Simulation summary

Formula	System	Theory	Distance between the Au-Au neighbours that the load stretches most (at 0% strain) [Å]	Largest interstitial hole radius at 0% strain, measured to the nearest atom centre [angstrom]	Largest interstitial hole radius at 18% strain, measured to the nearest atom centre [angstrom]	Largest lateral slip between neighbouring atoms (at 18% strain) [Å]
the Σ7 (321)[-111] symmetric tilt grain boundary in fcc Au	pulled along its normal at 0 K with the lateral lattice held, 44-site bicrystal 5.1 Å across at its narrowest with boundaries 12 Å apart, 450 eV cutoff, strain counted from the clean bicrystal's length	r2SCAN	3.00	2.3	2.9	2.0